Calculated properties

We ran r2SCAN-D4//PBE0-D3(BJ) on the gas-phase reaction MoHCl3(PMe3)2 → MoCl2(PMe3)2 + HCl (remark: not checked against measurements; a ground state's spin is unsure) and found that its enthalpy of reaction at 298 K is 175.3 kJ/mol. When a single gas-phase pair of neutral Li and Te atoms (lowest state found, referenced to the free atoms) is calculated with scalar-relativistic CCSD(T) (remark: not checked against measurements), the interatomic potential at 0.8 Å is 85.11 eV, the interatomic potential at 0.9 Å is 54.33 eV, the interatomic potential at 1 Å is 35.80 eV, the interatomic potential at 1.1 Å is 24.26 eV, the interatomic potential at 1.2 Å is 16.67 eV and the interatomic potential at 1.3 Å is 11.37 eV.